Calculated properties

compound, case, method, remark, initial-state Zn 1s core-level binding energy shift relative to the Zn average in the defect-free film [eV], defect-induced initial-state shift in the Zn 1s binding energy of the same atom [eV]
a-Ga-Zn-O (cation ratio Ga:Zn = 1:5), "Zn atom (bonded to 5 O; to 4 O without the defect; 3.57 Å from the defect) at interstitial H (charge -1; as a hydroxyl; nearest metals Zn at 2.4 Å, Zn at 2.6 Å, Zn at 2.7 Å, Zn at 2.7 Å and Zn at 2.7 Å)", r2SCAN meta-GGA, "not checked against measurements; a learned potential made the glass; metals trap two of the electrons, and in HSE06 such forms are almost never as stable as charge +1; includes a lasting rearrangement of the glass; without the cell's charged background, about 0.2 eV higher per unit of positive charge; with the core hole its sign may differ", 0.10, -0.44